First-principles data

DFT (r2SCAN) predicts that FeRu in R-3m has a modulus of rigidity of 100 GPa and a Young's modulus E of 261 GPa.
DFT (r2SCAN) gives MgMo<sub>2</sub>O<sub>7</sub> in P-1 a modulus of rigidity of 37 GPa and a Young's modulus E of 92 GPa.
DFT (r2SCAN) predicts that VMnC in P4/nmm has a modulus of rigidity of 90 GPa and a Young's modulus E of 222 GPa.
DFT (r2SCAN) gives La<sub>4</sub>BiO<sub>4</sub>I in Cmmm a modulus of rigidity of 32 GPa and a Young's modulus E of 83 GPa.
DFT (PBEsol) predicts that Hf3V2C2 in I4/mmm has a modulus of rigidity of 96 GPa and a Young's modulus E of 241 GPa.
DFT (PBEsol) gives SrCeBiAuO6 in Pm a modulus of rigidity of 37 GPa and a Young's modulus E of 99 GPa.
DFT (r2SCAN) gives Ti6MnC6N in R-3 a modulus of rigidity of 200 GPa and a Young's modulus E of 480 GPa.
DFT (r2SCAN) predicts that W<sub>4</sub>Cr in R-3m has a modulus of rigidity of 147 GPa and a Young's modulus E of 381 GPa.
r²SCAN+D4 gives TiIBr in P3m1 a modulus of rigidity of 10 GPa and a Young's modulus E of 24 GPa.
DFT (r2SCAN) gives NdCo2Ge2 in I4/mmm a modulus of rigidity of 72 GPa and a Young's modulus E of 178 GPa.
r²SCAN+rVV10 predicts that BaY<sub>2</sub>S<sub>4</sub> in P-4m2 has a modulus of rigidity of 42 GPa and a Young's modulus E of 107 GPa.
DFT (r2SCAN) predicts that Rb<sub>2</sub>GeIr<sub>3</sub>O<sub>12</sub> in R-3m has a modulus of rigidity of 80 GPa and a Young's modulus E of 200 GPa.